Computed values

Task: estimate the PBEsol on HSE06 geometries result for carbon at the oxygen position in alpha-Al2O3 (R-3c) (charge +3, spin 1/2, about C1 symmetry, nucleus: O with 4 Al at 1.85 to 2.00 Å, 2.51 Å from the atom with the most spin).
Answer: isotropic ¹⁷O hyperfine coupling a -13.7 MHz, axial ¹⁷O hyperfine coupling b (A∥ = a + 2b) -6.84 MHz, quadrupole coupling eQVzz/h of ¹⁷O 2.61 MHz and net spin on the atom (in its Voronoi cell) 0.043 electrons

Q: What does r2SCAN on HSE06 geometries give for a vacant silicon site in N2 O1 Si2 (Cmc21) (charge -1, spin 1/2, about C1 symmetry, nucleus: O with 2 Si at 1.62 to 1.63 Å, 2.64 Å from the atom with the most spin) (remark: this charge is never the stable one; in a test radical the isotropic part was over 25% off the all-electron value)?
A: The isotropic ¹⁷O hyperfine coupling a is -7.46 MHz and the axial ¹⁷O hyperfine coupling b (A∥ = a + 2b) is -7.38 MHz.

Task: estimate the PBEsol on HSE06 geometries result for chlorine at the oxygen position in baddeleyite (ZrO2) (charge +2, spin 1/2, on the O site with 3 Zr at a mean 2.09 Å, about C1 symmetry, nucleus: O with 3 Zr at 2.05 to 2.18 Å, 2.62 Å from the atom with the most spin) (remark: this charge is never the stable one).
Answer: isotropic ¹⁷O hyperfine coupling a -8.44 MHz, axial ¹⁷O hyperfine coupling b (A∥ = a + 2b) -14.2 MHz, quadrupole coupling eQVzz/h of ¹⁷O -1.25 MHz and net spin on the atom (in its Voronoi cell) 0.091 electrons

Task: estimate the r2SCAN on HSE06 geometries result for silicon at the hafnium position in Hf1 O4 Zr1 (Pc) (polar orthorhombic phase, Hf and Zr in alternate (001) planes, charge +1, spin 1/2, about C1 symmetry, nucleus: O with 2 Hf at 2.08 to 2.16 Å, 1 Zr at 2.21 Å and 1 O at 2.31 Å, 2.31 Å from the atom with the most spin) (remark: in a test radical the isotropic part was over 25% off the all-electron value).
Answer: isotropic ¹⁷O hyperfine coupling a -60.1 MHz and axial ¹⁷O hyperfine coupling b (A∥ = a + 2b) -46.2 MHz

Task: estimate the PBEsol on HSE06 geometries result for an oxygen divacancy (Va(O)–Va(O)) in monoclinic HfO2 (charge -3, spin 1/2, on the O site with 4 Hf at a mean 2.20 Å and the O site with 4 Hf at a mean 2.20 Å, about Ci symmetry, nucleus: O with 4 Hf at 2.12 to 2.28 Å, 2.28 Å from the atom with the most spin, mean of 2 alike).
Answer: isotropic ¹⁷O hyperfine coupling a -1.53 MHz, axial ¹⁷O hyperfine coupling b (A∥ = a + 2b) -1.69 MHz, quadrupole coupling eQVzz/h of ¹⁷O 0.54 MHz and net spin on the atom (in its Voronoi cell) 0.023 electrons

Q: What does DD-PBE0 on HSE06 geometries give for scandium at the silicon position in alpha-quartz SiO2 (charge 0, spin 1/2, about C1 symmetry, nucleus: O with 1 Si at 1.67 Å and 1 Sc at 2.11 Å, with the most spin) (remark: HSE06, which gave the structure, may spread the hole too far)?
A: The isotropic ¹⁷O hyperfine coupling a is -56.3 MHz, the axial ¹⁷O hyperfine coupling b (A∥ = a + 2b) is -134 MHz, the quadrupole coupling eQVzz/h of ¹⁷O is -15.4 MHz and the net spin on the atom (in its Voronoi cell) is 0.909 electrons.

Task: estimate the r2SCAN on HSE06 geometries result for F on O's site next to a vacancy of Ge in rutile GeO2 (P42/mnm) (charge -2, spin 1/2, about Cs symmetry, nucleus: O with 2 Ge at 1.91 Å, with the most spin) (remark: in a test radical the isotropic part was over 25% off the all-electron value).
Answer: isotropic ¹⁷O hyperfine coupling a -93.6 MHz and axial ¹⁷O hyperfine coupling b (A∥ = a + 2b) -118 MHz

Q: What does PBEsol on HSE06 geometries give for the oxygen–oxygen complex (O(C)–O(C)) in 4H-SiC (4H polytype, charge +1, spin 1/2, on the hexagonal site of C and the hexagonal site of C, about C1 symmetry, nucleus: O with 3 Si at 1.81 to 1.87 Å, part of the defect, 3.91 Å from the atom with the most spin) (remark: this charge is never the stable one)?
A: The isotropic ¹⁷O hyperfine coupling a is -0.59 MHz, the axial ¹⁷O hyperfine coupling b (A∥ = a + 2b) is -0.75 MHz, the quadrupole coupling eQVzz/h of ¹⁷O is 6.27 MHz and the net spin on the atom (in its Voronoi cell) is 0.006 electrons.

Q: What does hybrid DFT (HSE06) give for technetium at the gallium position in Ga1 In1 O4 Zn1 (P2/m) (Ga and Zn ordered in rows, charge +3, spin 1/2, about Cs symmetry, nucleus: O with 1 Tc at 1.76 Å, 1 Ga at 2.09 Å and 1 Zn at 2.23 Å, 1.76 Å from the atom with the most spin, mean of 2 alike)?
A: The isotropic ¹⁷O hyperfine coupling a is -1.97 MHz, the axial ¹⁷O hyperfine coupling b (A∥ = a + 2b) is -7.11 MHz, the quadrupole coupling eQVzz/h of ¹⁷O is -3.27 MHz, the field-gradient asymmetry η is 0.84, the net spin on the atom (in its Voronoi cell) is 0.022 electrons and the net p spin on the atom (in its PAW sphere) is 0.009 electrons.

Q: What does r2SCAN on HSE06 geometries give for a native gallium interstitial in beta-Ga2O3 (C2/m) (charge +2, spin 1/2, about Cs symmetry, nucleus: O with 3 Ga at 1.82 to 1.84 Å, 1.82 Å from the atom with the most spin) (remark: this charge is never the stable one; in a test radical the isotropic part was over 25% off the all-electron value)?
A: The isotropic ¹⁷O hyperfine coupling a is -86.0 MHz and the axial ¹⁷O hyperfine coupling b (A∥ = a + 2b) is -7.71 MHz.

Q: What does PBEsol on HSE06 geometries give for a native oxygen interstitial in cubic Y2O3 (charge +1, spin 1/2, about C1 symmetry, nucleus: O with 4 Y at 2.26 to 2.37 Å, 3.75 Å from the atom with the most spin)?
A: The isotropic ¹⁷O hyperfine coupling a is -1.81 MHz, the axial ¹⁷O hyperfine coupling b (A∥ = a + 2b) is -4.25 MHz, the quadrupole coupling eQVzz/h of ¹⁷O is -0.52 MHz and the net spin on the atom (in its Voronoi cell) is 0.027 electrons.

Task: estimate the DD-PBE0 on HSE06 geometries result for the vacancy–nitrogen complex (Va(Zn)–N(O)) in O1 Zn1 (charge +1, spin 1, about C1 symmetry, nucleus: O with 4 Zn at 1.93 to 1.99 Å, 3.38 Å from the atom with the most spin).
Answer: isotropic ¹⁷O hyperfine coupling a -3.26 MHz, axial ¹⁷O hyperfine coupling b (A∥ = a + 2b) -1.24 MHz, quadrupole coupling eQVzz/h of ¹⁷O -0.68 MHz and net spin on the atom (in its Voronoi cell) 0.013 electrons